compound & space group & system & theory & remark & result \\
\hline
CrB-type ScSi & - & - & LDA & - & mean density of states in a window of roughly ±0.2 eV centred on E$_{F}$ 0.531 states/eV per atom; Fermi velocity averaged over the Fermi surface 4.204 10⁵ m/s \\
AlB2-type TiB2 & P6/mmm & - & LDA & - & mean density of states in a window of roughly ±0.2 eV centred on E$_{F}$ 0.124 states/eV per atom \\
VTaSi$_{2}$ (vanadium tantalum silicide) & P-6m2 & - & r²SCAN & doubtful & mean density of states in a window of roughly ±0.2 eV centred on E$_{F}$ 0.575 states/eV per atom; degree of spin polarisation around E$_{F}$ 24.58 %; maximum local spin moment 1.209 μB \\
Heusler LiIrGa$_{2}$ & - & - & LAK & - & mean density of states in a window of roughly ±0.2 eV centred on E$_{F}$ 0.342 states/eV per atom; Fermi velocity averaged over the Fermi surface 8.996 10⁵ m/s \\
CaGe$_{2}$ (calcium germanide) & I4/mmm & - & PBE+D3(BJ) & - & mean density of states in a window of roughly ±0.2 eV centred on E$_{F}$ 0.491 states/eV per atom; Fermi velocity averaged over the Fermi surface 5.901 10⁵ m/s \\
gamma TiAl & - & -0.8% [110] uniaxial strain & PBEsol & - & mean density of states in a window of roughly ±0.2 eV centred on E$_{F}$ 0.909 states/eV per atom; Fermi velocity averaged over the Fermi surface 3.681 10⁵ m/s; orientationally averaged unscreened plasma frequency 4.941 eV; ρ × λ (directional average) 8.577 10⁻¹⁶ Ω m²; strain energy 0.351 meV/atom; tension-positive uniaxial stress -0.839 GPa \\
Pb & I4$_{1}$/amd & - & LDA (VWN) & - & mean density of states in a window of roughly ±0.2 eV centred on E$_{F}$ 0.600 states/eV per atom \\
hcp Hf & - & biaxial ε$_{∥}$ = -1%, (0001) plane & PBEsol & - & mean density of states in a window of roughly ±0.2 eV centred on E$_{F}$ 0.813 states/eV per atom; Fermi velocity averaged over the Fermi surface 3.845 10⁵ m/s; orientationally averaged unscreened plasma frequency 4.198 eV; free-carrier plasma energy in the ab plane 4.067 eV; ħω_p,c 4.449 eV; ρ × λ (directional average) 13.72 10⁻¹⁶ Ω m² \\